## C8H5N4NaO4 (space group P-1)
r²SCAN+rVV10 results
E above hull: 246 meV per atom
cohesive energy: 5.19 eV/atom
volumetric mass density: 1.65 g/cc

## ClO4Sb2Tb (space group P4/mmm)
r2SCAN meta-GGA results
remark: 4f levels left out
E above hull: 0.0 meV per atom
volumetric mass density: 6.63 g/cc
E_form (SOC): -2.196 eV/atom